Computed values

When the (100) surface of Ta7Nb (I4/mmm) (9.3 Å film) is calculated with hybrid DFT (HSE06), the work function is 4.99 eV.
We ran DFT (r2SCAN) on TaNb₃Ru₄(110) (P4/mmm, tetragonal) (6.4 Å slab) and found that its work function is 4.61 eV.
When a (100) film of Y₂HfGa₂ (approximately 14 Å thick, indexed in the ordered unit cell, with Pb on the outermost Ga sites) is calculated with optB88-vdW, the work function is 3.62 eV.
When NbV₆Mo₂(001) (C2/m, monoclinic) (8.7 Å slab) is calculated with DFT (PBEsol), the work function is 3.78 eV.
We ran HSE12s on Mo₄BSi(101) (P4/mcc, tetragonal) (9.2 Å slab) and found that its work function is 4.25 eV.
When La₂Pd₄InAl(101̄0) (P3̄m1, trigonal) (7.8 Å slab) is calculated with DFT (r2SCAN), the work function is 3.29 eV.
When Pt₂Ag(101̄0) (P3̄m1, trigonal) (11.9 Å slab) is calculated with HISS, the work function is 5.11 eV.
When a sheet of Ni₃GeTe₂ (P6₃/mmc, hexagonal) (1 monolayer) is calculated with rMS-RPBEl, the work function is 4.19 eV.
We ran hybrid DFT (HSE06) on the (11-20) surface of Co2NiCu (R3m) (3.7 Å film) (remark: doubtful) and found that its work function is 4.21 eV.
When a (101) film of Ta₂Al (thickness: approx. 10 Å) is calculated with hybrid DFT (HSE06), the work function is 4.20 eV.
When Ta₅W₄Al(101) (P4/mmm, tetragonal) (9.6 Å slab) is calculated with r2SCAN+SOC, the work function is 3.97 eV.
When the (11-20) surface of CaLaPt4In2 (P-6m2) (11.5 Å film) is calculated with DFT (r2SCAN), the work function is 3.70 eV.
When YbNi₂B₂C(100) (I4/mmm, tetragonal) (6.9 Å slab) is calculated with MS0, the work function is 3.89 eV.
We ran AM05 on a (010) film of Ag₃O₄ (thickness: approx. 9 Å) and found that its work function is 6.03 eV.
We ran DFT (r2SCAN) on the (101) surface of LaRu2Sb2 (I4/mmm) (12.3 Å film) and found that its work function is 4.54 eV.
We ran DFT (r2SCAN) on the (001) surface of AuCu3Al2 (I41/amd) (5.7 Å film) (remark: doubtful) and found that its work function is 4.56 eV.
We ran DFT (r2SCAN) on NiAg₂Al₅(112̄0) (R3m, rhombohedral) (5.7 Å slab) (remark: doubtful: the cells may differ in a second way, such as a distortion that only some of them made, so their differences needn't come from the stated change) and found that its work function is 4.38 eV.
We ran SCAN+rVV10 on Ti₆Al₂O(101̄0) (P3̄m1, trigonal) (9.9 Å slab) and found that its work function is 4.18 eV.
When Nb₄AlSiC₂(112̄0) (P6̄m2, hexagonal) (7.8 Å slab) is calculated with DFT (PBEsol), the work function is 3.84 eV.
We ran rev-vdW-DF2 on TiMo₂Al₂(100) (P4/mbm, tetragonal) (6.7 Å slab) and found that its work function is 4.39 eV.
We ran DFT (PBEsol) on IrRh₂NiAl₄(101̄0) (R3̄m, rhombohedral) (3.6 Å slab) and found that its work function is 4.51 eV.
When a (001) film of YS (around 11 angstroms thick, outermost yttrium swapped out for gadolinium) is calculated with HSE12s (remark: doubtful: this k-mesh is coarse for a metal), the work function is 1.96 eV.
When a (110) film of Zr₂MnRh (around 11 angstroms thick, outermost manganese swapped out for nickel) is calculated with HSE12, the work function is 4.01 eV.
When a sheet of PtTa₂S₄Se₂ is calculated with DFT (r2SCAN) (remark: doubtful), the work function is 5.33 eV.